Calculations on a neutral S-on-Se antisite (site 2 of 3) in Ga4 S1 Se3 (P3m1) (biaxially strained by +2% in the (0001) plane, cell of 32 atoms) with PBE+D3(BJ) yield a calculated energy of the lowest unoccupied state relative to the highest occupied state of 0.501 eV. Calculations on a Se substitutional on As (site 7 of 8) in As4 Ga3 In1 (P3m1) (site fraction 1/24) with DFT-PBEsol yield a calculated energy of the lowest unoccupied state relative to the highest occupied state of 0.000 eV. With DFT-HSE06, we obtain for TlIn3N4 (P3m1) a calculated energy of the lowest unoccupied state relative to the highest occupied state of 0.118 eV. With DFT (LDA), we obtain for Ga substituting for Sn (4-fold site) in SnSi2CGe2 (P3m1) (25% Ga) a calculated energy of the lowest unoccupied state relative to the highest occupied state of 0.000 eV. With PBE0+D3(BJ)-ATM, we obtain for Bi1 Li7 O6 (R3) a calculated energy of the lowest unoccupied state relative to the highest occupied state of 4.445 eV. With DFT-PBEsol, we obtain for a neutral P-on-As antisite (site 2 of 3) in As7 In8 P1 (I$\bar{4}$2m) (32-atom supercell) a calculated energy of the lowest unoccupied state relative to the highest occupied state of 0.000 eV. With DFT-PBEsol, we obtain for tricobalt tetroxide (Fd$\bar{3}$m) (remark: not the ground state) a calculated energy of the lowest unoccupied state relative to the highest occupied state of 0.110 eV. With DFT-PBEsol, we obtain for a neutral vacancy on the Mo sublattice (site 2 of 3) in Mo3 Te8 W1 (Pmm2) (24-atom supercell) a calculated energy of the lowest unoccupied state relative to the highest occupied state of 0.000 eV. Calculations on a Bi substitutional on Se in Ga2 Se1 Te1 (R3m) (at a (0001) biaxial strain of -1.2% (ordered structure's axes), site fraction 1/7) with rev-vdW-DF2 yield a calculated energy of the lowest unoccupied state relative to the highest occupied state of 0.000 eV. Calculations on an As substitutional on Te (site 5 of 5) in Bi2 Sb4 Te9 (P$\bar{3}$m1) (11.1% As doping) with PBE+D3(BJ) yield a calculated energy of the lowest unoccupied state relative to the highest occupied state of 0.000 eV. With SCAN, we obtain for a Sb substitutional on Te in Pb1 Se1 Sn1 Te1 (R3m) (14.3% Sb doping) a calculated energy of the lowest unoccupied state relative to the highest occupied state of 0.000 eV. With DFT-PBEsol, we obtain for a neutral Sn-on-Ge antisite in C1 Ge1 Si1 Sn1 (Pmn2$_{1}$) (32-atom supercell) a calculated energy of the lowest unoccupied state relative to the highest occupied state of 0.000 eV. With DFT-PBE, we obtain for a C substitutional on N in Al3 N1 O3 (R$\bar{3}$m) (site fraction 1/4) a calculated energy of the lowest unoccupied state relative to the highest occupied state of 0.000 eV. With DFT-HSE06, we obtain for a neutral vacancy on the N sublattice (site 1 of 6) in Al3 Ga2 In1 N6 (P1) (24-atom supercell) a calculated energy of the lowest unoccupied state relative to the highest occupied state of 0.000 eV. With PBE+D4, we obtain for neutral F at an interstitial site in Cd1 Hg1 Se1 Te1 (P3m1) (36-atom supercell) a calculated energy of the lowest unoccupied state relative to the highest occupied state of 0.000 eV. Calculations on a neutral vacancy on the Cu sublattice (site 1 of 2) in Cu$_{3}$BiSe$_{2}$O$_{8}$Cl francisite (30-atom supercell) with HSEsol yield a calculated energy of the lowest unoccupied state relative to the highest occupied state of 1.070 eV, a total magnetization of the cell of 3 μ_B and a maximum local spin moment of 0.716 μ_B. With vdW-DF-C09, we obtain for neutral H at an interstitial site in Pb2 Se3 Sn1 (P2/m) (24-atom supercell) a calculated energy of the lowest unoccupied state relative to the highest occupied state of 0.000 eV. Calculations on a neutral Li vacancy (next to 8 Li) in Li3Sb (Fm-3m) (32-atom cell) with PBE0 yield a calculated energy of the lowest unoccupied state relative to the highest occupied state of 0.000 eV. Calculations on a Sn substitutional on Bi (site 3 of 3) in tsumoite (bismuth monotelluride) (site fraction 1/18) with PBE+D3(BJ) yield a calculated energy of the lowest unoccupied state relative to the highest occupied state of 0.000 eV. With DFT-r2SCAN, we obtain for a Ta substitutional on Mo (site 1 of 2) in Mo1 Si4 W1 (P2) (site fraction 1/6) a calculated energy of the lowest unoccupied state relative to the highest occupied state of 0.000 eV. Calculations on a Cl substitutional on S in a sheet of S1 Se1 Ta1 (site fraction 1/12) with DFT-PBEsol yield a calculated energy of the lowest unoccupied state relative to the highest occupied state of 0.000 eV. Calculations on a Pb substitutional on Ga in B4 Ga1 N3 P2 (R3m) (site fraction 1/4) with DFT (LDA) yield a calculated energy of the lowest unoccupied state relative to the highest occupied state of 0.000 eV. Calculations on a neutral vacancy on the In sublattice (next to 3 As and 1 Sb) in As1 Ga1 In2 Sb2 (Pmn2$_{1}$) (24-atom supercell) with DFT (LDA) yield a calculated energy of the lowest unoccupied state relative to the highest occupied state of 0.000 eV. Calculations on a neutral Ga interstitial in Ga1 In1 Sb2 (P3m1) (36-atom supercell) with DFT-PBEsol yield a calculated energy of the lowest unoccupied state relative to the highest occupied state of 0.000 eV. Calculations on a neutral vacancy on the W sublattice in 2H-tungsten disulphide (P6$_{3}$/mmc) (24-atom supercell) with HSE06@PBE (remark: doubtful: the step to a band edge, which was taken from another method's bands, may not hold here) yield a calculated energy of the lowest unoccupied state relative to the highest occupied state of 0.050 eV. Calculations on a Pt substitutional on Co (next to 6 Co, 1 Ge and 6 Si) in Co4 Ge1 Si3 (R3) (6.25% Pt doping) with DFT-PBEsol yield a calculated energy of the lowest unoccupied state relative to the highest occupied state of 0.000 eV. Calculations on a neutral vacancy on the Se sublattice in In4 S2 Se1 Te1 (P3m1) (32-atom supercell) with PBE+D3(BJ) yield a calculated energy of the lowest unoccupied state relative to the highest occupied state of 0.096 eV. With DFT (LDA), we obtain for a C substitutional on N (site 2 of 4) in Ga1 In3 N4 (P3m1) (site fraction 1/16) a calculated energy of the lowest unoccupied state relative to the highest occupied state of 0.000 eV. With DFT (LDA), we obtain for a Cl substitutional on S (site 1 of 3) in Mo1 S3 Te1 W1 (P3m1) (site fraction 1/12) a calculated energy of the lowest unoccupied state relative to the highest occupied state of 0.000 eV. With PBEsol+D3(BJ), we obtain for N substituting for O in Sr6SiGeO2 (Imm2) (12.5% N) a calculated energy of the lowest unoccupied state relative to the highest occupied state of 0.000 eV. Calculations on Al1 N4 Sc3 (Pmmm) (+0.75% in-plane biaxial strain, (100)-oriented (pseudocubic {110})) with DFT (LDA) yield a calculated energy of the lowest unoccupied state relative to the highest occupied state of 0.197 eV. Calculations on a neutral vacancy on the S sublattice in galena (lead(II) sulfide) (Fm$\bar{3}$m) (32-atom supercell) with RPBE yield a calculated energy of the lowest unoccupied state relative to the highest occupied state of 0.000 eV.